Computed values

compound; case; functional; remark; result
V_O defect in the interface region of a-ZrO2 on a-SiO2; 0.3 Å into the amorphous ZrO2 from interface 1, total charge +2, reaction: H in the O vacancy + H on a nearby anion → the vacancy + H2; r2SCAN + transition-state theory with a kT/h prefactor; "one path at one site in one model; the reactants have a lower arrangement; not checked against measurements"; "log₁₀ of the forward reaction rate (s⁻¹) including zero-point energy at 125 °C -6.6; log₁₀ of the forward reaction rate (s⁻¹) including zero-point energy at 400 °C 1.6"
Si dangling bond with one Ge, one O and one Si neighbour near the interface of HfO2/SiO2 on (001)-oriented Si0.5Ge0.5 strained to Si; 0.7 Å into the Si0.5Ge0.5 from interface 1, the upper (001) face of Si0.5Ge0.5 against SiO2, total charge 0, reaction: Si• + H2O → Si-OH + H; LC-ωPBE + transition-state theory with a kT/h prefactor; "one path at one site in one model; the molecule starts bonded to another atom; the released atom ends up bonded, not free; not checked against measurements"; "log₁₀ of the forward reaction rate (s⁻¹) including zero-point energy at 125 °C -16.9; log₁₀ of the forward reaction rate (s⁻¹) including zero-point energy at 400 °C -4.5"
O vacancy close to the o-Hf0.5Zr0.5O2(100)/a-Al2O3 heterointerface; 0.7 Å into the amorphous Al2O3 from interface 1, total charge +1, reaction: H in the O vacancy → the vacancy + H on a nearby anion; r2SCAN + transition-state theory with a kT/h prefactor; "one path at one site in one model; not checked against measurements"; "log₁₀ of the forward reaction rate (s⁻¹) including zero-point energy at 125 °C -32.4; log₁₀ of the forward reaction rate (s⁻¹) including zero-point energy at 400 °C -13.7; base-10 logarithm of the reverse rate constant (s⁻¹) including zero-point energy at 125 °C 10.0; base-10 logarithm of the reverse rate constant (s⁻¹) including zero-point energy at 400 °C 11.4"
a Si dangling bond (backed by two Ge and one Si) near the interface of HfO2/SiO2 on Si0.75Ge0.25(001) strained to Si; 0.6 Å into the Si0.75Ge0.25 from interface 4, the lower (001) face of Si0.75Ge0.25 against SiO2, total charge 0, reaction: Si• + H2O → Si-OH + H; r2SCAN+rVV10 + transition-state theory with a kT/h prefactor; "one path at one site in one model; the released atom ends up bonded, not free; may include a change elsewhere in the stack; not checked against measurements"; "log₁₀ of the forward reaction rate (s⁻¹) including zero-point energy at 125 °C 1.6; log₁₀ of the forward reaction rate (s⁻¹) including zero-point energy at 400 °C 6.5; base-10 logarithm of the reverse rate constant (s⁻¹) including zero-point energy at 125 °C -0.8; base-10 logarithm of the reverse rate constant (s⁻¹) including zero-point energy at 400 °C 5.0"
Si dangling bond (two Si and one O back bonds) near the interface of HfO2 on Si(001) with a SiO2 interlayer; 0.6 Å into the Si from interface 1, the upper (001) face of Si against SiO2, total charge 0, reaction: Si-H + NH3 → Si-NH2 + H2; r2SCAN+rVV10 + transition-state theory with a kT/h prefactor; "one path at one site in one model; an end point may not be fully relaxed; not checked against measurements"; "log₁₀ of the forward reaction rate (s⁻¹) including zero-point energy at 125 °C -3.6; log₁₀ of the forward reaction rate (s⁻¹) including zero-point energy at 400 °C 3.4; base-10 logarithm of the reverse rate constant (s⁻¹) including zero-point energy at 125 °C -6.2; base-10 logarithm of the reverse rate constant (s⁻¹) including zero-point energy at 400 °C 1.8"
C₃-back-bonded Si dangling bond near the polar-face interfaces of nitrided SiO2 with 4H-SiC; 0.7 Å into the 4H-SiC from interface 1, the Si face, (0001), of 4H-SiC against nitrided SiO2, total charge 0, reaction: Si-H → bare Si + H in a nearby bond; HSE06 + transition-state theory with a kT/h prefactor; "one path at one site in one model; the bonds that change differ from those named; this method missed its lab check"; "log₁₀ of the forward reaction rate (s⁻¹) including zero-point energy at 125 °C -42.5; log₁₀ of the forward reaction rate (s⁻¹) including zero-point energy at 400 °C -19.6; base-10 logarithm of the reverse rate constant (s⁻¹) including zero-point energy at 125 °C 8.0; base-10 logarithm of the reverse rate constant (s⁻¹) including zero-point energy at 400 °C 10.3"
an O vacancy near the interface of amorphous HfO2 on amorphous InGaZn4O7; 2.9 Å into the amorphous InGaZn4O7 from interface 2, total charge +1, reaction: H in the O vacancy → the vacancy + H on a nearby anion; r2SCAN + transition-state theory with a kT/h prefactor; "one path at one site in one model; an end point may not be fully relaxed; may include a change elsewhere in the stack; more than one step, with one saddle converged; not checked against measurements"; "log₁₀ of the forward reaction rate (s⁻¹) including zero-point energy at 125 °C 2.0; log₁₀ of the forward reaction rate (s⁻¹) including zero-point energy at 400 °C 6.7; base-10 logarithm of the reverse rate constant (s⁻¹) including zero-point energy at 125 °C 6.9; base-10 logarithm of the reverse rate constant (s⁻¹) including zero-point energy at 400 °C 9.6"
host-network oxygen near the interface of a-InGaZnO4 covered by a-SiO2 (model 2); 3.4 Å into the amorphous InGaZnO4 from interface 2, total charge +1, reaction: O-H → H on another O, sought towards the channel's middle; r2SCAN + transition-state theory with a kT/h prefactor; "one path at one site in one model; not checked against measurements"; "log₁₀ of the forward reaction rate (s⁻¹) including zero-point energy at 125 °C 6.7; log₁₀ of the forward reaction rate (s⁻¹) including zero-point energy at 400 °C 9.4"
gallium dangling bond back-bonded to three nitrogen atoms near the interface of SiO2 on polar GaN faces; 0.7 Å into the GaN from interface 1, the Ga face, (0001), of GaN against SiO2, total charge 0, reaction: Ga-H + H′2 → Ga-H′ + HH′; RPBE + transition-state theory with a kT/h prefactor; "one path at one site in one model; an end point may not be fully relaxed; more than one step, with one saddle converged; not checked against measurements"; "log₁₀ of the forward reaction rate (s⁻¹) including zero-point energy at 125 °C 5.1; log₁₀ of the forward reaction rate (s⁻¹) including zero-point energy at 400 °C 8.5"
Si dangling bond with mixed back-bonding (two O, one Si) near SiO2-covered Si(111); 1.4 Å into the amorphous SiO2 from interface 1, total charge 0, reaction: Si• + H2 → Si-H + H; HISS + transition-state theory with a kT/h prefactor; "one path at one site in one model; the released atom ends up bonded, not free; an end point may not be fully relaxed; more than one step, with one saddle converged; the same calculation in HSE06 missed its lab check"; "log₁₀ of the forward reaction rate (s⁻¹) including zero-point energy at 125 °C 5.9; log₁₀ of the forward reaction rate (s⁻¹) including zero-point energy at 400 °C 9.0"
near-interface Si dangling bond (back bonds: 2 N, 1 O) in Si4O5N2 on Si(001); 4.1 Å into the amorphous Si4O5N2 from interface 1, total charge 0, reaction: Si-F + H2O → Si-OH + HF; RPBE + transition-state theory with a kT/h prefactor; "one path at one site in one model; an end point may not be fully relaxed; not checked against measurements"; "log₁₀ of the forward reaction rate (s⁻¹) including zero-point energy at 125 °C -6.5; log₁₀ of the forward reaction rate (s⁻¹) including zero-point energy at 400 °C 1.6"
ordinary bond between two As atoms in the near-interface region of Al2O3 on (001)-oriented, As-terminated In0.5Ga0.5As; 1.2 Å into the In0.5Ga0.5As from interface 1, the upper As-terminated (001) face of In0.5Ga0.5As against Al2O3, total charge 0, reaction: among the atoms of As-As + H2, a step that breaks As-As and H-H and forms As-H and As-H; r2SCAN+rVV10 + transition-state theory with a kT/h prefactor; "one path at one site in one model; a more direct path may be much lower; not checked against measurements"; "log₁₀ of the forward reaction rate (s⁻¹) including zero-point energy at 125 °C 0.8; log₁₀ of the forward reaction rate (s⁻¹) including zero-point energy at 400 °C 6.0; base-10 logarithm of the reverse rate constant (s⁻¹) including zero-point energy at 125 °C 5.7; base-10 logarithm of the reverse rate constant (s⁻¹) including zero-point energy at 400 °C 8.9"